Computed values

| Crystal | Space group | System | Theory | Remark | Result |
|---|---|---|---|---|---|
| Si3C2Ge | P3m1, #156 | - | GFN1-xTB (tight binding) | doubtful: it relaxed to a cell whose proportions differ from the given one's by over 8% | lowest optical phonon frequency at Γ (imaginary shown as negative) 102.1 cm^-1 |
| GeSb2Te4 (GST124) | I-4m2, #119 | under 4 GPa pressure | WC | - | V/N 29.2 A^3/atom |
| Sn2S2SeTe | P3m1, #156 | +1% (0001) biaxial strain | PBE+D3(BJ) | - | DOS within ~0.2 eV of EF 0.240 states/eV per atom; E(ε) − E(0) 1.529 meV/atom; average in-plane stress (tensile positive) 1.071 GPa |
| IrNiSi2 | Pm, #6 | - | MACE-MPA-0 (machine-learned potential) | - | bulk modulus K 178 GPa |
| Fe5Co2MnPtNi | Pm, #6 | - | r2SCAN meta-GGA | doubtful: it includes the strain energy of another functional's geometry | formation enthalpy -0.08 eV/atom |
| AlB7P8 | P-6m2 | at 4.5 GPa | PET-MAD-S 1.6+D3(BJ) (machine-learned potential) | - | V/N 14.9 A^3/atom |
| LuTi5 | P6/mmm, #191 | - | MACE-MPA-0 (machine-learned potential) | doubtful: it relaxed to a cell whose proportions differ from the given one's by over 8%; without LO-TO splitting | highest Γ-point phonon frequency 111 cm^-1 |
| SnGeO4 | I-4m2 | +2.4% uniaxial strain along [001] | DFT (PBE) | - | lowest optical phonon frequency at Γ (imaginary shown as negative) 139.0 cm^-1 |